Computed values

When Zr$_{2}$HfSiN$_{4}$ in Pmm2 is calculated with SevenNet-l3i5 (machine-learned potential), the enthalpy of formation is -1.17 eV atom⁻¹.
When GaBNSb in R3m is calculated with rev-vdW-DF2, the volume per atom is 14.3 Å3/atom.
We ran GGA-PBE on Sn$_{3}$ZrC$_{4}$ in Pm (at 3 GPa) and found that its volume per atom is 15.8 Å3/atom.
When La-123 in Pmmm (+3% biaxial strain in the (001) plane) is calculated with PET-MAD-S 1.6 (machine-learned potential), the E$_{strained}$ − E$_{unstrained}$ is 19.28 meV/atom and the mean in-plane stress (negative in compression) is 7.176 GPa.
We ran r²SCAN on TiSSe in P3m1 (on the lattice of HfSSe) and found that its theoretical minimum direct band gap is 0.472 eV.
In experiments on TiAs (P63/mmc), the formation enthalpy is -149.7 kJ/mol. When TiAs in Fm-3m is calculated with PET-MAD-S 1.6 (machine-learned potential), the enthalpy of formation is -0.99 eV atom⁻¹.
We ran PW91 on PdFeMn in I4mm and found that its theoretical band-gap energy is 0.00 eV.
When ZrHfSr$_{2}$O$_{6}$ in I4/m (-1.5% biaxial strain in the (001) plane) is calculated with LDA, the conduction-band effective mass is 0.67 m_e.